Computed values

MgSc2O4 [Fd-3m], neutral vacancy on the scandium sublattice, 28-site supercell, all Δμ = 0 relative to the elemental phases by DFT-PBEsol → formation enthalpy 13.3 eV
Au5Ca [F-43m], neutral vacancy on the gold sublattice (16-fold site), in the calcium-rich limit, using a cell of 24 atoms by DFT-PBEsol → formation enthalpy 0.0 eV